1. ZnBe3Te4 in P-43m, (110) surface, ending in Be2Te2 over ZnBeTe2, from the bulk band edges: r2SCAN meta-GGA electron affinity 3.2 eV
2. CaSeO4 in Cmce, (110) surface, ending in O over O and CaSe, from the bulk band edges: HSE06 hybrid DFT electron affinity 3.3 eV
3. tetragonal CuIn₂PS₂ in I4̄m2, (100)-oriented surface, CuIn₂PS₂-terminated, with CuIn₂PS₂ beneath, from the bulk band edges: r2SCAN meta-GGA electron affinity 4.7 eV
4. sulvanite-type copper vanadium telluride, (111)-oriented surface, V-terminated, with 4 Te beneath, from the bulk band edges: HSE06 hybrid DFT electron affinity 3.2 eV
5. tetragonal tristrontium aluminate (Sr₃Al₂O₆) in I4/mmm, (101)-oriented surface, AlO-terminated, with O beneath, from the bulk band edges: HSE06 hybrid DFT electron affinity 1.4 eV
6. monoclinic Co₂O₁₁Se₂V₂ in P2₁/m, (001)-oriented surface, terminated by 2 O, with Se beneath, from the bulk band edges: HSE06 hybrid DFT electron affinity 3.7 eV
7. M'-lutetium orthotantalate, (111̄)-oriented surface, O-terminated, with O, O and TaO beneath, from the bulk band edges: r2SCAN meta-GGA electron affinity 3.1 eV
8. monoclinic Cd₃Sb₃Tl₂ in C2/m, (010)-oriented surface, Cd3Sb3Tl2-terminated, with Cd3Sb3Tl2 beneath, from the bulk band edges: r²SCAN+rVV10 electron affinity 4.2 eV